[r²SCAN on r²SCAN+rVV10 geometries] bare monoclinic HfO2(-111), C atom (bonded to O, and to Hf of the surface) of intact adsorbed CO, coverage 0.76 per nm²: Bader atomic charge q(C) in the electronic ground state = 1.12 e
[r²SCAN ΔSCF on r²SCAN+rVV10 geometries] α-cristobalite SiO₂ (101) with silanol number αOH = 4.9 nm⁻² (single silanols), N atom (in Cl2H2NV; bonded to 2 H and V; donating an H bond to O) of the adsorbed product of the step O-VCl3* + NH3 → O-VCl2(NH2)* + HCl (earlier: VCl4 binds at O-H and loses Cl as HCl), θ = 0.61 nm⁻² (remark: its lab check passed, but had no case like this; the product may have lower forms): EB(N 1s) (adsorbate-free surface E_vac = 0, calibrated to one experimental line) = 404.07 eV